Simulation summary

IrCo<sub>2</sub>Ni, (100) thin film, t<sub>film</sub> ≈ 10 Å, surface ∥ parent {100}_tet, Rh replacing the outermost Co
functional: DFT (PBE)
density of states within about 0.2 eV of the Fermi level: 1.321 states/eV per atom
spin polarisation near the Fermi level: -27.39 %
largest spin moment on one atom: 1.794 μB

TaN, (10-10) thin film, ≈7 Å thick, Ta → Ru substitution at the outermost Ta sites
functional: DFT (LDA)
density of states within about 0.2 eV of the Fermi level: 0.422 states/eV per atom

1T-TiSe<sub>2</sub>, two-dimensional crystal, 5 layers thick
functional: optB88-vdW
density of states within about 0.2 eV of the Fermi level: 0.299 states/eV per atom

In, (001) thin film, with a thickness of about 13 Å
functional: DFT (PBEsol)
remark: doubtful
density of states within about 0.2 eV of the Fermi level: 0.375 states/eV per atom

Co<sub>2</sub>CuAl, (001) thin film, thickness ≈ 8 Å, indices referred to the ordered cell, Zn substituted for the outermost Al
functional: DFT (r2SCAN)
density of states within about 0.2 eV of the Fermi level: 0.644 states/eV per atom
spin polarisation near the Fermi level: -35.70 %
largest spin moment on one atom: 1.868 μB

Ag, (001) thin film, ≈10 Å thick, Ag → In substitution at the outermost Ag sites
functional: DFT (PBEsol)
density of states within about 0.2 eV of the Fermi level: 0.413 states/eV per atom

MoP (11-20) surface (P-6m2, no. 187), slab thickness = 9.6 Å
functional: WC
density of states within about 0.2 eV of the Fermi level: 0.884 states/eV per atom

WC-type NbN (11-20) surface, slab thickness = 14.6 Å
functional: r2SCAN+rVV10
density of states within about 0.2 eV of the Fermi level: 0.326 states/eV per atom

ZnGeSb<sub>2</sub> (P-4m2, no. 115), two-dimensional crystal, 1 ML
functional: rev-vdW-DF2
density of states within about 0.2 eV of the Fermi level: 0.278 states/eV per atom

Sn<sub>3</sub>Ge<sub>2</sub> (1 0 0) surface (P4/mbm, no. 127), slab thickness = 4.0 Å
functional: DFT (PBEsol)
density of states within about 0.2 eV of the Fermi level: 0.448 states/eV per atom

fcc Ca (Fm-3m), (110) surface, 5.9 Å film
functional: DFT (r2SCAN)
density of states within about 0.2 eV of the Fermi level: 1.531 states/eV per atom

TiSi (Cmmm, no. 65)
functional: DFT (PBEsol)
density of states within about 0.2 eV of the Fermi level: 0.598 states/eV per atom